First-principles data

| crystal | case | functional | remark | result |
|---|---|---|---|---|
| BPSG with an atomic ratio B:P:Si = 3:2:14 (modeled as Si28B6P4O75) | reaction P-O + H2S → P-SH + H-O of one molecule with one P-O bond, at one 1.57 Å bond picked for a low transition state and for a low product, with the attacked P bonded to 4 O, and the leaving O to 1 P and 1 Si at an angle of 151° to the bond, with the molecule beside it, before it reacts | r2SCAN+rVV10 | the glass is a bond-switching model | Bader charge of the attacked P 3.78 e; Bader charge of the leaving O -1.60 e; Bader charge of the molecule's S 0.07 e; Bader charge of the transferred H -0.05 e |
| phosphosilicate glass (PSG) with P:Si = 1:8 (Si32P4O74 model) | reaction P-O + HBr → P-Br + H-O of one molecule with one P-O bond, at one 1.58 Å bond picked for a low transition state and for a low product, with the attacked P bonded to 4 O, and the leaving O to 1 P and 1 Si at an angle of 143° to the bond, at the transition state | r2SCAN+rVV10 | the glass is a bond-switching model; other bonds change too; the highest of 2 saddles; a higher saddle may lie on the way | Bader charge of the attacked P 3.37 e; Bader charge of the leaving O -1.53 e; Bader charge of the molecule's Br -0.37 e; Bader charge of the transferred H 0.68 e |